binary-encounter-Bethe (BEB) theory on Hartree-Fock orbitals with an ωB97M-V threshold gives gaseous Hf(NEt2)3 (name: tris(diethylamido)hafnium) (remark: not checked against measurements; Hartree-Fock's electronic state may differ from DFT's) a k_ion (Maxwellian electrons, kBT = 2 eV) of 3.2e-15 m³/s, a k_ion (Maxwellian electrons, kBT = 3 eV) of 1.4e-14 m³/s, a k_ion (Maxwellian electrons, kBT = 5 eV) of 6.7e-14 m³/s and a k_ion (Maxwellian electrons, kBT = 10 eV) of 3.1e-13 m³/s.

binary-encounter-Bethe (BEB) theory on Hartree-Fock orbitals with an ωB97M-V threshold predicts that gaseous SiHCl3 (name: trichlorosilane (TCS)) (remark: not checked against measurements) has a k_ion (Maxwellian electrons, kBT = 2 eV) of 1.3e-16 m³/s, a k_ion (Maxwellian electrons, kBT = 3 eV) of 1.5e-15 m³/s, a k_ion (Maxwellian electrons, kBT = 5 eV) of 1.3e-14 m³/s and a k_ion (Maxwellian electrons, kBT = 10 eV) of 7.6e-14 m³/s.

binary-encounter-Bethe (BEB) theory on Hartree-Fock orbitals with an ωB97M-V threshold predicts that gaseous NMe (name: methylnitrogen) (remark: not checked against measurements) has a k_ion (Maxwellian electrons, kBT = 2 eV) of 6.4e-17 m³/s, a k_ion (Maxwellian electrons, kBT = 3 eV) of 6.1e-16 m³/s, a k_ion (Maxwellian electrons, kBT = 5 eV) of 4.6e-15 m³/s and a k_ion (Maxwellian electrons, kBT = 10 eV) of 2.7e-14 m³/s.

binary-encounter-Bethe (BEB) theory on Hartree-Fock orbitals with an ωB97M-V threshold gives gaseous BH3(py) (name: trihydrido(pyridine)boron) (remark: not checked against measurements) a k_ion (Maxwellian electrons, kBT = 2 eV) of 3.7e-16 m³/s, a k_ion (Maxwellian electrons, kBT = 3 eV) of 3e-15 m³/s, a k_ion (Maxwellian electrons, kBT = 5 eV) of 1.9e-14 m³/s and a k_ion (Maxwellian electrons, kBT = 10 eV) of 1e-13 m³/s.

binary-encounter-Bethe (BEB) theory on Hartree-Fock orbitals with an ωB97M-V threshold predicts that gaseous AlMe2(OMe) (name: methoxodimethylaluminium) (remark: not checked against measurements) has a k_ion (Maxwellian electrons, kBT = 2 eV) of 2.4e-16 m³/s, a k_ion (Maxwellian electrons, kBT = 3 eV) of 2.2e-15 m³/s, a k_ion (Maxwellian electrons, kBT = 5 eV) of 1.5e-14 m³/s and a k_ion (Maxwellian electrons, kBT = 10 eV) of 8.6e-14 m³/s.

binary-encounter-Bethe (BEB) theory on Hartree-Fock orbitals with an ωB97M-V threshold gives gaseous PbF (name: lead monofluoride) (remark: not checked against measurements; too low, as an outer core shell is left out) a k_ion (Maxwellian electrons, kBT = 2 eV) of 5.3e-16 m³/s, a k_ion (Maxwellian electrons, kBT = 3 eV) of 2.6e-15 m³/s, a k_ion (Maxwellian electrons, kBT = 5 eV) of 1.1e-14 m³/s and a k_ion (Maxwellian electrons, kBT = 10 eV) of 4.3e-14 m³/s.

binary-encounter-Bethe (BEB) theory on Hartree-Fock orbitals with an ωB97M-V threshold predicts that gaseous BF(OH)2 (name: fluorodihydroxyborane) (remark: not checked against measurements) has a k_ion (Maxwellian electrons, kBT = 2 eV) of 2.1e-17 m³/s, a k_ion (Maxwellian electrons, kBT = 3 eV) of 3e-16 m³/s, a k_ion (Maxwellian electrons, kBT = 5 eV) of 3.1e-15 m³/s and a k_ion (Maxwellian electrons, kBT = 10 eV) of 2.4e-14 m³/s.

binary-encounter-Bethe (BEB) theory on Hartree-Fock orbitals with an ωB97M-V threshold predicts that gaseous MgCl(OtBu) (name: (tert-butoxo)chloromagnesium) (remark: not checked against measurements) has a k_ion (Maxwellian electrons, kBT = 2 eV) of 3.9e-16 m³/s, a k_ion (Maxwellian electrons, kBT = 3 eV) of 3.3e-15 m³/s, a k_ion (Maxwellian electrons, kBT = 5 eV) of 2.3e-14 m³/s and a k_ion (Maxwellian electrons, kBT = 10 eV) of 1.2e-13 m³/s.

binary-encounter-Bethe (BEB) theory on Hartree-Fock orbitals with an ωB97M-V threshold gives gaseous Ir(hfac)(cod) (name: (1,5-cyclooctadiene)(hexafluoroacetylacetonato)iridium) (remark: not checked against measurements; Hartree-Fock's electronic state may differ from DFT's) a k_ion (Maxwellian electrons, kBT = 2 eV) of 9.5e-16 m³/s, a k_ion (Maxwellian electrons, kBT = 3 eV) of 6.7e-15 m³/s, a k_ion (Maxwellian electrons, kBT = 5 eV) of 4.2e-14 m³/s and a k_ion (Maxwellian electrons, kBT = 10 eV) of 2.3e-13 m³/s.

binary-encounter-Bethe (BEB) theory on Hartree-Fock orbitals with an ωB97M-V threshold predicts that gaseous SnBr3 (name: tin tribromide) (remark: not checked against measurements) has a k_ion (Maxwellian electrons, kBT = 2 eV) of 4.5e-16 m³/s, a k_ion (Maxwellian electrons, kBT = 3 eV) of 3.9e-15 m³/s, a k_ion (Maxwellian electrons, kBT = 5 eV) of 2.5e-14 m³/s and a k_ion (Maxwellian electrons, kBT = 10 eV) of 1.2e-13 m³/s.

binary-encounter-Bethe (BEB) theory on Hartree-Fock orbitals with an ωB97M-V threshold gives gaseous HI (name: hydrogen iodide) (remark: not checked against measurements) a k_ion (Maxwellian electrons, kBT = 2 eV) of 3.1e-16 m³/s, a k_ion (Maxwellian electrons, kBT = 3 eV) of 2.3e-15 m³/s, a k_ion (Maxwellian electrons, kBT = 5 eV) of 1.3e-14 m³/s and a k_ion (Maxwellian electrons, kBT = 10 eV) of 5.4e-14 m³/s.

binary-encounter-Bethe (BEB) theory on Hartree-Fock orbitals with an ωB97M-V threshold gives gaseous COBr (name: bromooxocarbon) (remark: not checked against measurements) a k_ion (Maxwellian electrons, kBT = 2 eV) of 1.3e-16 m³/s, a k_ion (Maxwellian electrons, kBT = 3 eV) of 1.2e-15 m³/s, a k_ion (Maxwellian electrons, kBT = 5 eV) of 8.2e-15 m³/s and a k_ion (Maxwellian electrons, kBT = 10 eV) of 4.4e-14 m³/s.